Simulation summary

DFT (r2SCAN) gives LaLuAl2O6 (space group P-3m1) a formation energy of -3.39 eV/atom. DFT (PBE) predicts that Ge7Si5 (space group Cm) has a formation energy of 0.02 eV/atom. PBE+U gives Re2VBa4O12 (space group R-3m) a formation energy of -2.78 eV/atom. PBE+U predicts that Ni2KF6 (space group C2/c) has a formation energy of -2.35 eV/atom. DFT (PBEsol) predicts that Al3As2Sb (space group Cm) has a formation energy of -0.30 eV/atom. DFT (PBEsol) predicts that Fe3WSr4O12 (space group P4/mmm) has a formation energy of -2.28 eV/atom. DFT (PBE) predicts that MgGeSn2O6 (space group R3) has a formation energy of -1.66 eV/atom. DFT (PBE) gives SnVO4 (space group Pnc2) a formation energy of -1.94 eV/atom. PET-MAD-S 1.6 (machine-learned potential) predicts that AlSc2N3 (space group I4/mmm) has a formation energy of -1.87 eV/atom. DFT (LDA) gives AlBSb2 (space group R3m) a formation energy of 0.29 eV/atom. DFT (PBE) gives YCrIr3B (space group P6/mmm) a formation energy of -0.51 eV/atom. DFT (r2SCAN) gives In3PAs2 (space group P3m1) (remark: doubtful: it includes the strain energy of another functional's geometry) a formation energy of -0.38 eV/atom.